DFT results

We ran PBEsol on AgAl2Co(110) surface in No. 225 (film 8.5 angstroms in thickness) and found that its surface energy per unit area is 1.22 J m⁻².
When a substitutional O impurity at the N site (O_N) (site 2 of 3) in C2N4SrZn in No. 11 (sublattice concentration 1/16) is calculated with LDA, the net magnetic moment of the simulation cell (spin only) is 0.998 μB and the max. atomic spin moment ms is 0.249 μB.
When Ca5Pd4Rh(110) surface in No. 123 (film 5.0 angstroms in thickness) is calculated with MVS, the vacuum work function is 2.73 eV.
When HKS(11-20) surface in No. 160 (film 7.4 angstroms in thickness) is calculated with r2SCAN, the IP is 4.95 eV.
When AgHg2BSe4 in I-4 is calculated with HSE06, the computed direct band gap is 0.634 eV and the directionally averaged hole effective mass (harmonic mean) is 0.163 m₀.
When a substitutional H impurity at the O site (H_O) (site 5 of 5) in O7Si2Y2 in No. 11 (sublattice concentration 1/28) is calculated with AK13, the net magnetic moment of the simulation cell (spin only) is 0.999 μB and the max. atomic spin moment ms is 0.175 μB.
We ran vdW-DF2 on BiCoCuIn in No. 26 and found that its computed band-gap energy is 0.00 eV.
We ran PBEsol on Cu4Ti in No. 87 and found that its unit cell dimension a is 5.776 Å, its lattice parameter c is 3.649 Å, its mass per unit volume is 8.239 g cm⁻³, its mean nearest-neighbour distance is 2.567 Å and its average nearest-neighbor distance around Cu (CN = 12) is 2.581 Å. Experiment gives Cu4Ti (I4/m) a = 5.84, c = 3.62 Å (α, D1a, MoNi4 type).